Q: What does r²SCAN+rVV10 give for C22H22N4NiO4 (space group P-1)?
A: The n-type DOS effective mass is 6.4 m_e, the effective density of states in the conduction band at 300 K is 4.1e+20 per cm³, the energy separation to the next conduction band of the same spin is 0.04 eV, the energy separation to the opposite-spin conduction band minimum is 0.03 eV, the hole effective mass m<sub>h</sub>* is 28 m_e and the density-of-states mass m<sub>d</sub>* for holes is 9.1 m_e.

Task: estimate the r2SCAN result for Au<sub>5</sub>Ca<sub>2</sub>Zn<sub>12</sub> (space group R-3m).
Answer: unscreened Drude plasma frequency ħω_p 4.55 eV, minimum unscreened plasma energy over polarizations 4.37 eV, ħω of the lowest plasmon 11.19 eV, Q<sub>LSP</sub> (−ε′/ε″) at 633 nm 1.2, solar absorptance of an opaque sample 24 % and luminous transmittance T<sub>lum</sub> for a 10 nm thin film 26 %

Q: What does r2SCAN give for MgRh<sub>3</sub>Sn<sub>2</sub> (space group Cmmm)?
A: The average interband ε₂ between 800 and 2500 nm is 22.

Q: What does r²SCAN+rVV10 give for BiCa<sub>2</sub>Sn (space group P4/mmm)?
A: The interband part of Im ε(ω) at a photon energy of 3 eV is 10 and the interband part of Im ε(ω) at a photon energy of 5 eV is 7.1.